Relaxed structures from a DFT study of the reaction N-AlEt2* + N2H4 → N-AlEt(NHNH2)* + C2H6 (co-reactant's ligand exchange; following N-H* + AlEt3 → N-AlEt2* + C2H6; the grafted Al is bonded to one N and two NH2 of the surface) on β-Si3N4(0001) with 6.0 NH2 and 6.0 NH per nm²

They can include metastable forms, forms that only their symmetry keeps from distorting, and reference structures, such as a clean host or a free molecule. Many lattices were held, and may come from another functional. Learned potentials proposed many of the starting structures, and made any amorphous part.

A slab (1 Al, 4 C, 58 H, 71 N and 45 Si atoms), relaxed in r2SCAN+rVV10 with the first 60 atoms held:
179
Lattice="13.1581 0 0 -6.5791 11.3953 0 0 0 25" pbc="T T F"
H 10.907 0.976 6
H 6.859 1.361 6
H 1.971 1.461 6
H 4.328 4.775 6
H 0.28 5.159 6
H 8.55 5.26 6
H -2.251 8.573 6
H 6.859 8.958 6
H 1.971 9.058 6
H 4.546 1.866 6.36
H -0.657 2.727 6.36
H 9.268 3.005 6.359
H -2.033 5.664 6.36
H 5.922 6.525 6.36
H 2.69 6.803 6.359
H 4.546 9.463 6.36
H -0.657 10.323 6.36
H -3.89 10.602 6.359
N 8.772 0 7.197
Si 10.487 0.212 7.197
Si 7.731 1.378 7.197
Si 1.52 2.207 7.197
N -0.203 2.392 7.197
N 4.609 2.426 7.197
N 8.752 2.779 7.197
N 2.193 3.798 7.197
Si 3.908 4.011 7.197
Si 1.152 5.177 7.197
Si 8.099 6.006 7.197
N -1.97 6.225 7.197
N 6.376 6.19 7.197
N 2.173 6.577 7.197
N -4.386 7.597 7.197
Si -2.672 7.809 7.197
Si 7.731 8.975 7.197
Si 1.52 9.804 7.197
N -0.203 9.989 7.197
N 4.609 10.023 7.197
N -4.406 10.375 7.197
N 4.386 0 8.649
N 10.985 1.02 8.649
N 1.97 1.372 8.649
N 6.782 1.406 8.649
Si 5.059 1.591 8.649
Si -1.152 2.42 8.649
Si 9.251 3.586 8.649
N -2.193 3.798 8.649
N 4.406 4.818 8.649
N 0.203 5.205 8.649
N 8.549 5.171 8.649
Si -1.52 5.39 8.649
Si 5.427 6.218 8.649
Si 2.672 7.384 8.649
N 4.386 7.597 8.649
N -2.173 8.617 8.649
N 1.97 8.969 8.649
N 6.782 9.003 8.649
Si 5.059 9.188 8.649
Si -1.152 10.017 8.649
Si -3.908 11.183 8.649
Si 10.49 0.196 10.096
Si 7.737 1.383 10.099
Si 1.503 2.208 10.102
N -0.221 2.398 10.089
N 4.617 2.409 10.098
N 8.748 2.793 10.095
N 2.193 3.797 10.132
Si 3.915 3.997 10.103
Si 1.16 5.188 10.099
Si 8.085 6.006 10.102
N -1.961 6.219 10.094
N 6.36 6.188 10.096
N 2.186 6.584 10.089
N -4.383 7.596 10.13
Si -2.663 7.806 10.101
Si 7.74 8.985 10.1
Si 1.503 9.803 10.096
N -0.222 9.992 10.111
N 4.626 10.012 10.093
N -4.396 10.387 10.099
N 2.193 11.393 10.117
N 10.98 1.011 11.541
Si -1.189 2.421 11.532
Si -1.507 5.386 11.549
Si 2.673 7.402 11.546
N 1.968 8.973 11.531
N 1.944 1.376 11.56
N 6.792 1.395 11.554
Si 5.076 1.577 11.556
Si 9.223 3.596 11.562
N 10.94 3.809 11.639
N 4.416 4.792 11.56
N 0.21 5.214 11.55
N 8.523 5.175 11.561
Si 5.416 6.203 11.558
N 4.393 7.596 11.645
N -2.174 8.614 11.56
N 6.803 9.009 11.556
Si 5.083 9.186 11.556
Si -1.123 10.005 11.616
Si -3.905 11.2 11.556
N -2.189 11.389 11.662
N 4.571 2.444 12.944
N -0.195 2.454 12.903
N 8.723 2.715 12.945
N 6.416 6.21 12.948
N -2.003 6.257 12.94
N 2.184 6.503 12.915
N 4.602 10.058 12.941
N -4.412 10.325 12.939
Si 10.485 0.221 13.001
Si 7.726 1.318 13.01
Si 1.486 2.22 13.005
Si 3.894 4.014 13.019
Si 1.146 5.154 13.007
Si 8.109 6.005 13.021
Si -2.695 7.812 12.982
Si 7.719 8.961 13.024
Si 1.524 9.782 13.004
N -0.171 9.965 13.029
N 2.207 11.37 13.145
N 2.19 3.785 13.174
N 8.768 7.597 13.164
H 4.173 1.801 13.625
H 9.485 2.668 13.625
H -0.538 3.108 13.605
H -2.438 5.62 13.607
H 2.942 6.455 13.597
H 6.075 6.895 13.624
H 4.105 9.427 13.582
H -3.858 10.577 13.752
N 2.27 8.937 14.319
N 10.902 1.139 14.413
N 4.326 4.913 14.43
N 0.161 5.087 14.432
N 8.686 5.194 14.441
N 6.746 8.883 14.44
N 6.762 1.193 14.456
H 11.884 1.344 14.546
N 1.872 1.398 14.456
H 1.94 7.993 14.467
N -2.16 8.59 14.507
H 6.055 1.909 14.583
H 8.334 4.256 14.588
H 5.307 5.125 14.559
H -0.462 5.866 14.602
H 6.024 9.573 14.59
H 1.421 0.521 14.668
Al -0.933 10.218 14.742
H -1.703 7.834 15.036
H 3.889 0.819 15.13
H -3.004 8.766 15.052
H 2.224 9.451 15.188
H 10.491 0.773 15.264
H 7.345 1.143 15.287
H 1.969 1.969 15.283
H 3.904 4.579 15.286
H 0.705 4.884 15.262
H 8.601 5.766 15.278
H 7.19 8.571 15.293
C 4.338 0.008 15.699
H -2.452 5.39 15.777
H -4.119 10.255 15.892
H 0.565 8.593 16.227
H 5.016 0.504 16.41
N -2.089 6.139 16.364
C 0.072 9.564 16.362
C -3.351 10.735 16.517
H 1.864 10.845 16.464
H -1.446 5.73 17.038
N -3.219 6.754 17.003
H -0.76 9.349 17.059
C 1.014 10.532 17.088
H 2.682 0.038 17.166
H -2.953 9.954 17.179
H -2.937 7.69 17.279
H 7.068 0.059 17.366
H -3.481 6.259 17.854
H 1.442 10.125 18.013

A slab (1 Al, 4 C, 58 H, 71 N and 45 Si atoms), relaxed in r2SCAN+rVV10 with the first 60 atoms held:
179
Lattice="13.1581 0 0 -6.5791 11.3953 0 0 0 25" pbc="T T F"
H 10.907 0.976 6
H 6.859 1.361 6
H 1.971 1.461 6
H 4.328 4.775 6
H 0.28 5.159 6
H 8.55 5.26 6
H -2.251 8.573 6
H 6.859 8.958 6
H 1.971 9.058 6
H 4.546 1.866 6.36
H -0.657 2.727 6.36
H 9.268 3.005 6.359
H -2.033 5.664 6.36
H 5.922 6.525 6.36
H 2.69 6.803 6.359
H 4.546 9.463 6.36
H -0.657 10.323 6.36
H -3.89 10.602 6.359
N 8.772 0 7.197
Si 10.487 0.212 7.197
Si 7.731 1.378 7.197
Si 1.52 2.207 7.197
N -0.203 2.392 7.197
N 4.609 2.426 7.197
N 8.752 2.779 7.197
N 2.193 3.798 7.197
Si 3.908 4.011 7.197
Si 1.152 5.177 7.197
Si 8.099 6.006 7.197
N -1.97 6.225 7.197
N 6.376 6.19 7.197
N 2.173 6.577 7.197
N -4.386 7.597 7.197
Si -2.672 7.809 7.197
Si 7.731 8.975 7.197
Si 1.52 9.804 7.197
N -0.203 9.989 7.197
N 4.609 10.023 7.197
N -4.406 10.375 7.197
N 4.386 0 8.649
N 10.985 1.02 8.649
N 1.97 1.372 8.649
N 6.782 1.406 8.649
Si 5.059 1.591 8.649
Si -1.152 2.42 8.649
Si 9.251 3.586 8.649
N -2.193 3.798 8.649
N 4.406 4.818 8.649
N 0.203 5.205 8.649
N 8.549 5.171 8.649
Si -1.52 5.39 8.649
Si 5.427 6.218 8.649
Si 2.672 7.384 8.649
N 4.386 7.597 8.649
N -2.173 8.617 8.649
N 1.97 8.969 8.649
N 6.782 9.003 8.649
Si 5.059 9.188 8.649
Si -1.152 10.017 8.649
Si -3.908 11.183 8.649
Si 10.492 0.194 10.096
Si 7.736 1.383 10.097
Si 1.504 2.209 10.101
N -0.221 2.4 10.088
N 4.615 2.411 10.097
N 8.743 2.795 10.097
N 2.193 3.799 10.134
Si 3.915 3.999 10.104
Si 1.157 5.189 10.1
Si 8.087 6.007 10.104
N -1.965 6.215 10.094
N 6.363 6.188 10.094
N 2.186 6.583 10.089
N -4.38 7.597 10.136
Si -2.659 7.806 10.105
Si 7.742 8.986 10.103
Si 1.503 9.804 10.094
N -0.22 9.995 10.105
N 4.629 10.011 10.095
N -4.394 10.389 10.099
N 2.193 11.394 10.118
N 10.983 1.007 11.541
Si -1.19 2.419 11.53
Si -1.518 5.376 11.548
Si 2.675 7.402 11.543
N 1.97 8.972 11.526
N 1.942 1.378 11.56
N 6.788 1.398 11.55
Si 5.071 1.578 11.554
Si 9.214 3.593 11.567
N 10.931 3.799 11.637
N 4.423 4.793 11.561
N 0.203 5.216 11.55
N 8.523 5.178 11.57
Si 5.42 6.209 11.556
N 4.394 7.599 11.642
N -2.156 8.607 11.562
N 6.813 9.015 11.563
Si 5.091 9.187 11.559
Si -1.118 10.008 11.61
Si -3.908 11.202 11.558
N -2.19 11.389 11.661
N 4.562 2.439 12.947
N -0.196 2.46 12.898
N -2.033 6.233 12.938
N 6.425 6.246 12.938
N 2.182 6.504 12.913
N 4.611 10.058 12.943
N -4.407 10.336 12.947
Si 10.499 0.22 13.005
Si 7.726 1.3 12.998
Si 1.482 2.222 13.005
N 8.713 2.709 12.959
Si 3.893 4.016 13.019
Si 1.143 5.154 13.006
Si 8.117 6.027 13.025
Si -2.67 7.818 12.999
Si 7.728 8.971 13.039
Si 1.534 9.784 12.997
N -0.152 10.009 13.009
N 2.22 11.37 13.148
N 2.189 3.789 13.175
N -4.365 7.616 13.196
H 4.123 1.798 13.608
H 9.493 2.634 13.618
H -0.542 3.109 13.603
H -2.47 5.604 13.613
H 2.944 6.448 13.591
H 6.084 6.941 13.604
H 4.121 9.427 13.589
H -3.778 10.5 13.727
N 2.272 8.933 14.312
N 6.727 1.138 14.442
N 10.908 1.144 14.412
N 4.336 4.925 14.419
N 0.15 5.086 14.422
N 6.758 8.869 14.449
N 1.866 1.407 14.454
H 6.012 1.856 14.526
H 8.327 4.221 14.488
H 5.315 5.158 14.522
N 8.617 5.195 14.468
H -0.551 5.803 14.544
H 1.956 7.984 14.456
N -1.967 8.585 14.45
H 1.493 0.488 14.64
H 11.888 1.354 14.553
H -1.083 8.081 14.564
H 6.034 9.544 14.641
Al -0.888 10.414 14.719
H 3.826 0.89 15.214
H 2.226 9.444 15.182
H 10.486 0.794 15.263
H 7.315 1.174 15.272
H 1.92 1.967 15.291
H 3.942 4.587 15.287
H 0.661 4.912 15.278
H 8.226 5.69 15.269
H -2.515 8.303 15.274
H 7.173 8.445 15.268
C 4.298 0.049 15.715
H -4.062 10.15 15.759
H -3.207 6.141 16.183
H 0.579 8.745 16.219
C 0.115 9.733 16.34
C -3.364 10.647 16.448
H 1.949 10.958 16.391
H 4.949 0.507 16.48
N -3.223 6.985 16.752
N 8.56 7.314 16.995
H -0.711 9.554 17.049
C 1.101 10.679 17.035
H -2.922 9.852 17.063
H -3.98 11.263 17.12
H -4.633 8.312 17.179
H 7.189 0.226 17.313
H -2.716 6.809 17.616
H 8.204 6.84 17.823
H 1.533 10.273 17.959

A slab (1 Al, 4 C, 58 H, 71 N and 45 Si atoms), relaxed in r2SCAN+rVV10 with the first 60 atoms held:
179
Lattice="13.1581 0 0 -6.5791 11.3953 0 0 0 25" pbc="T T F"
H 10.907 0.976 6
H 6.859 1.361 6
H 1.971 1.461 6
H 4.328 4.775 6
H 0.28 5.159 6
H 8.55 5.26 6
H -2.251 8.573 6
H 6.859 8.958 6
H 1.971 9.058 6
H 4.546 1.866 6.36
H -0.657 2.727 6.36
H 9.268 3.005 6.359
H -2.033 5.664 6.36
H 5.922 6.525 6.36
H 2.69 6.803 6.359
H 4.546 9.463 6.36
H -0.657 10.323 6.36
H -3.89 10.602 6.359
N 8.772 0 7.197
Si 10.487 0.212 7.197
Si 7.731 1.378 7.197
Si 1.52 2.207 7.197
N -0.203 2.392 7.197
N 4.609 2.426 7.197
N 8.752 2.779 7.197
N 2.193 3.798 7.197
Si 3.908 4.011 7.197
Si 1.152 5.177 7.197
Si 8.099 6.006 7.197
N -1.97 6.225 7.197
N 6.376 6.19 7.197
N 2.173 6.577 7.197
N -4.386 7.597 7.197
Si -2.672 7.809 7.197
Si 7.731 8.975 7.197
Si 1.52 9.804 7.197
N -0.203 9.989 7.197
N 4.609 10.023 7.197
N -4.406 10.375 7.197
N 4.386 0 8.649
N 10.985 1.02 8.649
N 1.97 1.372 8.649
N 6.782 1.406 8.649
Si 5.059 1.591 8.649
Si -1.152 2.42 8.649
Si 9.251 3.586 8.649
N -2.193 3.798 8.649
N 4.406 4.818 8.649
N 0.203 5.205 8.649
N 8.549 5.171 8.649
Si -1.52 5.39 8.649
Si 5.427 6.218 8.649
Si 2.672 7.384 8.649
N 4.386 7.597 8.649
N -2.173 8.617 8.649
N 1.97 8.969 8.649
N 6.782 9.003 8.649
Si 5.059 9.188 8.649
Si -1.152 10.017 8.649
Si -3.908 11.183 8.649
Si 10.489 0.197 10.094
Si 7.737 1.382 10.101
Si 1.505 2.207 10.101
N -0.219 2.396 10.089
N 4.617 2.408 10.099
N 8.749 2.791 10.091
N 2.193 3.796 10.13
Si 3.914 3.995 10.102
Si 1.161 5.188 10.099
Si 8.083 6.007 10.1
N -1.959 6.22 10.093
N 6.359 6.189 10.095
N 2.185 6.586 10.09
N -4.382 7.596 10.129
Si -2.663 7.807 10.102
Si 7.74 8.984 10.099
Si 1.5 9.802 10.097
N -0.225 9.988 10.119
N 4.624 10.013 10.091
N -4.394 10.386 10.099
N 2.192 11.392 10.116
N 10.979 1.011 11.539
Si -1.185 2.417 11.533
Si -1.505 5.382 11.545
Si 2.669 7.405 11.547
N 1.964 8.975 11.533
N 1.949 1.375 11.559
N 6.794 1.395 11.558
Si 5.078 1.575 11.558
Si 9.23 3.596 11.553
N 10.947 3.806 11.632
N 4.41 4.795 11.556
N 0.212 5.215 11.551
N 8.521 5.172 11.555
Si 5.41 6.205 11.555
N 4.389 7.599 11.644
N -2.177 8.608 11.57
N 6.8 9.006 11.551
Si 5.08 9.188 11.554
Si -1.123 9.998 11.632
Si -3.903 11.198 11.557
N -2.186 11.386 11.668
N -0.189 2.445 12.906
N 4.576 2.451 12.94
N 8.739 2.717 12.932
N -2.011 6.242 12.939
N 6.406 6.204 12.945
N 2.183 6.506 12.918
N 4.601 10.063 12.936
N -4.414 10.317 12.935
Si 10.479 0.223 12.999
Si 7.727 1.335 13.017
Si 1.494 2.22 13.004
Si 3.895 4.017 13.016
Si 1.146 5.155 13.008
Si 8.097 5.992 13.017
Si -2.71 7.791 12.98
Si 7.713 8.956 13.019
Si 1.523 9.785 13.009
N -0.178 9.937 13.06
N 2.198 11.375 13.146
N 2.191 3.789 13.172
N 8.754 7.585 13.156
H 4.208 1.811 13.64
H 9.495 2.675 13.618
H -0.534 3.097 13.609
H -2.451 5.599 13.598
H 2.948 6.448 13.592
H 6.069 6.889 13.622
H 4.099 9.432 13.574
H -3.88 10.588 13.753
N 2.306 8.946 14.306
N 10.898 1.139 14.412
N 4.323 4.914 14.431
N 0.156 5.092 14.431
N 8.669 5.175 14.433
N 6.74 8.879 14.435
N 6.785 1.262 14.468
H 11.882 1.336 14.547
N 1.899 1.401 14.452
H 1.997 7.997 14.46
N -2.204 8.529 14.535
H 6.101 1.992 14.621
H 8.322 4.232 14.564
H 5.304 5.122 14.565
H -0.466 5.875 14.584
H 6.018 9.569 14.585
H 1.428 0.54 14.687
Al -0.943 10.073 14.787
H -3.062 8.783 15.024
H 3.98 0.74 15.069
H -1.847 7.74 15.097
H 2.277 9.454 15.179
H 10.483 0.774 15.261
H 7.354 1.133 15.297
H 2.036 1.975 15.271
H 3.898 4.576 15.285
H 0.699 4.905 15.266
H 8.571 5.735 15.278
H 7.173 8.553 15.287
C -2.22 11.328 15.692
H -2.505 5.351 15.764
H -4.167 10.287 15.787
H 0.628 8.447 16.112
C 0.174 9.42 16.341
H 5.012 0.433 16.424
N -2.214 6.101 16.389
H 1.026 10.098 16.517
C -3.415 10.735 16.452
H 2.616 0.083 17.047
N -3.406 6.604 17.013
H -1.56 5.719 17.068
H -3.112 9.947 17.151
H -3.21 7.55 17.327
H -1.381 8.54 17.602
C -0.569 9.275 17.676
H 9.507 6.06 17.838
H -1.021 10.215 18.007
H 0.084 8.927 18.487

A slab (1 Al, 4 C, 58 H, 71 N and 45 Si atoms), relaxed in r2SCAN+rVV10 with the first 60 atoms held:
179
Lattice="13.1581 0 0 -6.5791 11.3953 0 0 0 25" pbc="T T F"
H 10.907 0.976 6
H 6.859 1.361 6
H 1.971 1.461 6
H 4.328 4.775 6
H 0.28 5.159 6
H 8.55 5.26 6
H -2.251 8.573 6
H 6.859 8.958 6
H 1.971 9.058 6
H 4.546 1.866 6.36
H -0.657 2.727 6.36
H 9.268 3.005 6.359
H -2.033 5.664 6.36
H 5.922 6.525 6.36
H 2.69 6.803 6.359
H 4.546 9.463 6.36
H -0.657 10.323 6.36
H -3.89 10.602 6.359
N 8.772 0 7.197
Si 10.487 0.212 7.197
Si 7.731 1.378 7.197
Si 1.52 2.207 7.197
N -0.203 2.392 7.197
N 4.609 2.426 7.197
N 8.752 2.779 7.197
N 2.193 3.798 7.197
Si 3.908 4.011 7.197
Si 1.152 5.177 7.197
Si 8.099 6.006 7.197
N -1.97 6.225 7.197
N 6.376 6.19 7.197
N 2.173 6.577 7.197
N -4.386 7.597 7.197
Si -2.672 7.809 7.197
Si 7.731 8.975 7.197
Si 1.52 9.804 7.197
N -0.203 9.989 7.197
N 4.609 10.023 7.197
N -4.406 10.375 7.197
N 4.386 0 8.649
N 10.985 1.02 8.649
N 1.97 1.372 8.649
N 6.782 1.406 8.649
Si 5.059 1.591 8.649
Si -1.152 2.42 8.649
Si 9.251 3.586 8.649
N -2.193 3.798 8.649
N 4.406 4.818 8.649
N 0.203 5.205 8.649
N 8.549 5.171 8.649
Si -1.52 5.39 8.649
Si 5.427 6.218 8.649
Si 2.672 7.384 8.649
N 4.386 7.597 8.649
N -2.173 8.617 8.649
N 1.97 8.969 8.649
N 6.782 9.003 8.649
Si 5.059 9.188 8.649
Si -1.152 10.017 8.649
Si -3.908 11.183 8.649
Si 10.49 0.196 10.096
Si 7.737 1.383 10.099
Si 1.504 2.207 10.102
N -0.221 2.398 10.089
N 4.617 2.409 10.098
N 8.749 2.793 10.094
N 2.193 3.796 10.131
Si 3.914 3.996 10.102
Si 1.161 5.188 10.099
Si 8.084 6.006 10.101
N -1.96 6.219 10.094
N 6.36 6.188 10.096
N 2.186 6.584 10.089
N -4.383 7.596 10.13
Si -2.663 7.806 10.101
Si 7.74 8.985 10.1
Si 1.503 9.803 10.097
N -0.222 9.992 10.112
N 4.625 10.012 10.093
N -4.395 10.387 10.1
N 2.193 11.393 10.118
N 10.981 1.01 11.541
Si -1.188 2.42 11.532
Si -1.506 5.385 11.548
Si 2.672 7.403 11.546
N 1.968 8.974 11.532
N 1.945 1.376 11.561
N 6.793 1.396 11.555
Si 5.077 1.577 11.557
Si 9.225 3.596 11.56
N 10.942 3.809 11.637
N 4.414 4.792 11.559
N 0.211 5.215 11.551
N 8.522 5.174 11.56
Si 5.414 6.202 11.557
N 4.392 7.597 11.645
N -2.175 8.614 11.561
N 6.803 9.009 11.555
Si 5.082 9.186 11.556
Si -1.124 10.004 11.618
Si -3.905 11.2 11.557
N -2.188 11.389 11.663
N 4.573 2.445 12.943
N -0.194 2.453 12.904
N 8.728 2.717 12.943
N 6.413 6.208 12.947
N -2.005 6.254 12.939
N 2.185 6.504 12.916
N 4.601 10.057 12.94
N -4.413 10.324 12.939
Si 10.484 0.221 13.001
Si 7.727 1.323 13.011
Si 1.487 2.22 13.006
Si 3.894 4.014 13.019
Si 1.147 5.154 13.008
Si 8.106 6.002 13.02
Si -2.699 7.808 12.979
Si 7.717 8.961 13.023
Si 1.522 9.783 13.005
N -0.173 9.961 13.034
N 2.205 11.371 13.145
N 2.19 3.786 13.175
N 8.764 7.595 13.161
H 4.183 1.803 13.63
H 9.491 2.667 13.621
H -0.537 3.108 13.606
H -2.442 5.617 13.605
H 2.945 6.454 13.596
H 6.072 6.893 13.623
H 4.104 9.427 13.581
H -3.868 10.584 13.754
N 2.27 8.938 14.32
N 10.901 1.138 14.414
N 4.327 4.914 14.429
N 0.161 5.09 14.432
N 8.678 5.194 14.443
N 6.747 8.883 14.441
N 6.77 1.211 14.46
H 11.883 1.344 14.548
N 1.874 1.398 14.457
H 1.941 7.993 14.466
N -2.173 8.58 14.51
H 6.067 1.929 14.593
H 8.334 4.252 14.586
H 5.308 5.121 14.561
H -0.465 5.869 14.594
H 6.023 9.57 14.593
H 1.416 0.524 14.672
Al -0.94 10.185 14.748
H -3.022 8.777 15.038
H 3.894 0.797 15.115
H -1.743 7.815 15.051
H 2.224 9.45 15.19
H 10.487 0.774 15.264
H 7.351 1.144 15.289
H 1.976 1.97 15.282
H 3.902 4.581 15.285
H 0.705 4.897 15.265
H 8.579 5.764 15.28
H 7.186 8.563 15.292
C -2.231 11.393 15.696
H -2.485 5.4 15.774
H -4.111 10.251 15.911
H 0.566 8.565 16.228
H 5.027 0.508 16.397
N -2.123 6.148 16.363
C 0.065 9.532 16.366
C -3.338 10.735 16.527
H 1.846 10.83 16.464
H -1.476 5.743 17.035
N -3.252 6.761 17.003
H -0.763 9.31 17.064
C 1.001 10.507 17.09
H 2.7 0.046 17.172
H -2.938 9.96 17.195
H -2.977 7.701 17.271
H 7.048 0.029 17.371
H -3.509 6.269 17.856
H 1.437 10.104 18.014

A slab (1 Al, 4 C, 54 H, 69 N and 45 Si atoms), relaxed in r2SCAN+rVV10 with the first 60 atoms held:
173
Lattice="13.1581 0 0 -6.5791 11.3953 0 0 0 25" pbc="T T F"
H 10.907 0.976 6
H 6.859 1.361 6
H 1.971 1.461 6
H 4.328 4.775 6
H 0.28 5.159 6
H 8.55 5.26 6
H -2.251 8.573 6
H 6.859 8.958 6
H 1.971 9.058 6
H 4.546 1.866 6.36
H -0.657 2.727 6.36
H 9.268 3.005 6.359
H -2.033 5.664 6.36
H 5.922 6.525 6.36
H 2.69 6.803 6.359
H 4.546 9.463 6.36
H -0.657 10.323 6.36
H -3.89 10.602 6.359
N 8.772 0 7.197
Si 10.487 0.212 7.197
Si 7.731 1.378 7.197
Si 1.52 2.207 7.197
N -0.203 2.392 7.197
N 4.609 2.426 7.197
N 8.752 2.779 7.197
N 2.193 3.798 7.197
Si 3.908 4.011 7.197
Si 1.152 5.177 7.197
Si 8.099 6.006 7.197
N -1.97 6.225 7.197
N 6.376 6.19 7.197
N 2.173 6.577 7.197
N -4.386 7.597 7.197
Si -2.672 7.809 7.197
Si 7.731 8.975 7.197
Si 1.52 9.804 7.197
N -0.203 9.989 7.197
N 4.609 10.023 7.197
N -4.406 10.375 7.197
N 4.386 0 8.649
N 10.985 1.02 8.649
N 1.97 1.372 8.649
N 6.782 1.406 8.649
Si 5.059 1.591 8.649
Si -1.152 2.42 8.649
Si 9.251 3.586 8.649
N -2.193 3.798 8.649
N 4.406 4.818 8.649
N 0.203 5.205 8.649
N 8.549 5.171 8.649
Si -1.52 5.39 8.649
Si 5.427 6.218 8.649
Si 2.672 7.384 8.649
N 4.386 7.597 8.649
N -2.173 8.617 8.649
N 1.97 8.969 8.649
N 6.782 9.003 8.649
Si 5.059 9.188 8.649
Si -1.152 10.017 8.649
Si -3.908 11.183 8.649
Si 10.49 0.192 10.095
Si 7.738 1.381 10.093
Si 1.505 2.207 10.111
N -0.221 2.397 10.085
N 4.616 2.412 10.097
N 8.741 2.796 10.095
N 2.194 3.797 10.132
Si 3.914 4.001 10.103
Si 1.158 5.187 10.101
Si 8.087 6.009 10.104
N -1.962 6.216 10.094
N 6.363 6.189 10.094
N 2.188 6.58 10.086
N -4.379 7.599 10.139
Si -2.658 7.805 10.106
Si 7.742 8.988 10.103
Si 1.503 9.8 10.095
N -0.221 9.994 10.105
N 4.629 10.009 10.095
N -4.397 10.393 10.102
N 2.192 11.391 10.117
N 10.976 1.006 11.538
N 6.79 1.392 11.546
Si -1.2 2.42 11.518
N 0.207 5.214 11.549
Si -1.511 5.377 11.548
Si 2.677 7.393 11.543
N 1.973 8.965 11.526
N 1.939 1.383 11.582
Si 5.072 1.579 11.551
Si 9.213 3.598 11.564
N 10.928 3.804 11.627
N 4.423 4.793 11.56
N 8.522 5.182 11.567
Si 5.425 6.203 11.561
N 4.396 7.592 11.646
N -2.158 8.61 11.565
N 6.81 9.009 11.562
Si 5.087 9.181 11.558
Si -1.122 10.012 11.606
Si -3.914 11.209 11.563
N -2.193 11.393 11.663
N -0.215 2.456 12.881
N 4.585 2.453 12.946
N -2.014 6.237 12.939
N 6.433 6.233 12.945
N 2.182 6.496 12.911
N 4.602 10.05 12.94
N -4.41 10.333 12.948
Si 10.502 0.219 13.005
Si 7.736 1.296 12.984
Si 1.453 2.23 13.039
N 8.715 2.706 12.951
Si 3.891 4.02 13.018
Si 1.139 5.147 13.014
Si 8.125 6.021 13.031
Si -2.659 7.812 13.001
Si 7.728 8.966 13.033
Si 1.536 9.778 12.995
N -0.148 10.015 12.999
N 2.223 11.364 13.147
N 2.192 3.784 13.169
N -4.358 7.616 13.213
H 9.493 2.639 13.611
H -0.582 3.059 13.614
H -2.46 5.605 13.607
H 2.946 6.437 13.587
H 6.083 6.912 13.623
H 4.11 9.424 13.588
H 4.23 1.814 13.651
H -3.767 10.466 13.721
N 2.235 8.917 14.321
N 6.738 1.147 14.437
N 10.912 1.132 14.417
N 4.325 4.923 14.422
N 0.159 5.067 14.424
N 8.699 5.178 14.425
H 1.958 7.95 14.413
N 6.728 8.882 14.434
H 6.065 1.904 14.527
H 8.396 4.22 14.539
N -1.975 8.583 14.469
H 11.889 1.338 14.583
N 1.588 1.519 14.588
H 5.301 5.14 14.571
H -0.557 5.751 14.607
H 6.015 9.588 14.553
H 1.363 0.54 14.707
H 3.553 0.54 14.662
H -1.154 8.024 14.708
Al -0.853 10.481 14.688
H 2.319 1.792 15.224
H -2.62 8.473 15.248
H 2.142 9.394 15.207
H 10.475 0.78 15.26
H 7.338 1.163 15.26
H 0.596 4.715 15.264
H 3.861 4.653 15.278
H 8.64 5.694 15.293
H 7.191 8.652 15.302
C 4.157 0.053 15.423
H -3.99 9.961 15.814
H 4.607 0.878 15.999
H 0.595 7.879 16.224
C 0.15 10.029 16.381
H 1.182 10.415 16.387
C -3.354 10.672 16.359
C 0.144 8.594 16.924
H -4.045 11.314 16.923
H -0.879 8.246 17.111
H -2.79 10.092 17.1
H -0.355 10.665 17.128
H 0.683 8.485 17.873
